| crystal | space group | case | theory | LDA energy above the lower-energy polymorph in the trial report [meV per atom] |
|---|---|---|---|---|
| yttrium dialuminide (YAl<sub>2</sub>) | I4<sub>1</sub>/amd, #141 | compare: structure | LDA against the same structure relaxed again | 150 |